| Compound | Symmetry | Case | Method | Remark | Result |
|---|---|---|---|---|---|
| ScZrGa4 | F-43m | Ti substituting for Zr, 1 in 4 | r2SCAN+D3(BJ) | - | density of states N(E) averaged over approximately EF ± 0.4 eV 0.393 states/eV per atom |
| ordered Cs0.6Li0.4Br | Cm | iodine substituting for bromine (IBr) (3-fold site), on 1 of 15 sublattice sites | MACE-MPA-0 (machine-learned potential) | - | substitution energy 0.71 eV |
| CaPtSi | Pnma | - | rev-vdW-DF2 | - | formation enthalpy -0.92 eV atom⁻¹ |
| ordered Ba0.5Sr0.5 | P-3m1 | - | WC | - | density of states N(E) averaged over approximately EF ± 0.2 eV 1.627 states/eV per atom; ⟨vF⟩ 1.910 10⁵ m/s |
| Br3FrMn | P6_3/mmc | (10-10) slab, 13.2 Å thick film | HSE | not the ground state | EA 1.85 eV |
| AlCu7 | Fm-3m | - | MS-PBEl | - | density of states N(E) averaged over approximately EF ± 0.4 eV 0.293 states/eV per atom |
| S4Se4Sn3V | P2/m | bismuth substituting for sulfur (Bi_{S}) (next to 3 Sn), on 1 of 8 sublattice sites | rVV10 | - | density of states N(E) averaged over approximately EF ± 0.4 eV 0.334 states/eV per atom; electron spin polarization in an energy window around EF 22.62 %; net magnetic moment of the simulation cell (spin only) 1.665 Bohr magnetons; largest single-site spin moment (m_max) 1.079 Bohr magnetons |
| Pd5Sn | R32 | - | GGA-PBEsol | - | K0 188 GPa |
| CaCuIn2 | Cmcm | (0 1 0) slab, 16.0 Å thick film | HSE | - | density of states N(E) averaged over approximately EF ± 0.2 eV 0.268 states/eV per atom |
| Fe5Ni4 | I4/mmm | cobalt substituting for iron (CoFe) (next to 4 Fe and 8 Ni), on 1 of 15 sublattice sites | r²SCAN | - | substitution energy -0.27 eV |
| Al2CaCu4Hf | P-6m2 | molybdenum substituting for hafnium (MoHf), on 1 of 4 sublattice sites | r2SCAN+SOC | - | substitution energy 1.76 eV |
| CsRbBr2F2 | Cmcm | - | HSE | - | modulus of rigidity (Hill average) 6.53 GPa; Hill Young's modulus EH 17.44 GPa; mixing enthalpy with respect to I4/mmm RbBrF and I4/mmm CsBrF 6.123 meV/atom; Poisson's ratio νH in the Hill approximation 0.335; longitudinal sound speed in the polycrystalline material 2.609 km s⁻¹; polycrystalline transverse sound velocity 1.301 km s⁻¹ |
| Sc2Au3Ag | - | (110) film, about 12 Å thick | r²SCAN | - | E_vac − EF 4.24 eV |
| Ca2Se3SiTe | Amm2 | - | PET-OMat-S (machine-learned potential) | - | elastic-constant Debye temperature TD 246.9 K |
| ScTi2Ga4 | I4/mmm | (101) surface, 8.3 Å film | HSE | doubtful: it includes the strain energy of another functional's geometry | surface energy γ 1.57 J/m² |
| GaLa2Ni2 | C2/c | (0 1 0) slab, 8.2 Å thick film | HSEsol | - | theoretical energy band gap 0.00 eV |